Simulation summary

We ran PET-MAD-S 1.6 (machine-learned potential) on AlGa₂N₂P in P3m1, #156 and found that its E_form is -0.6 eV per atom.

We ran LDA on InGa₂AsS₃ in Cm, #8 (remark: doubtful) and found that its directionally averaged hole effective mass (harmonic mean) is 0.625 m_0.